DFT results

[GGA-PBE] B2 CoAl [Pm-3m]: density of states within about 0.2 eV of the Fermi level = 0.399 states/eV per atom
[GGA-PBE] N2TiZr [#123]: density of states within about 0.2 eV of the Fermi level = 0.416 states/eV per atom, mean Fermi velocity = 7.255 10⁵ m/s, shear modulus (Hill average) = 164.9 GPa, Young's modulus (Hill average) = 407.8 GPa, elastic constant C11 = 466.5 GPa, elastic constant C12 = 183.3 GPa